clean silicon (001) 2×1 surface under an equibiaxial in-plane strain of −3.0%, neutral Ge atom on Si's site, 2.22 nm² cell; RPBE//r2SCAN+rVV10 (remark: r2SCAN+rVV10 missed its lab check); ΔE(9→6), negative when favorable: 0.00 eV
hydrogen-covered germanium (001) 2×1 surface, neutral Ga atom on Ge's site, 1.28 nm² cell; rev-vdW-DF2//r2SCAN+rVV10 (remark: r2SCAN+rVV10 missed its lab check); ΔE(9→6), negative when favorable: 0.01 eV; segregation energy from the ninth atomic layer to the top atomic layer, with that site's H gone to the gas as ½ H2 (negative if favourable): 0.34 eV
H-passivated Si(001)-(2×1) with −1.5% biaxial in-plane strain, neutral C atom on Si's site, 2.29 nm² cell; ωB97M-V//r2SCAN+rVV10 (remark: r2SCAN+rVV10 missed its lab check); ΔE(9→6), negative when favorable: -0.04 eV
clean Ge(001)-2×1, strained by −3.0% in its plane, neutral As atom on Ge's site, 1.20 nm² cell; RPBE//r2SCAN+rVV10 (remark: r2SCAN+rVV10 missed its lab check); ΔE(9→6), negative when favorable: -0.13 eV